DFT (r2SCAN) run on FeIrCo4 (Pmmm), (1 1 0)-oriented surface, 8.2 Å slab (remark: not the ground state) finished: density of states within about 0.2 eV of the Fermi level = 0.842 states/eV per atom, spin polarisation near the Fermi level = -61.69 %, largest spin moment on one atom = 2.993 μB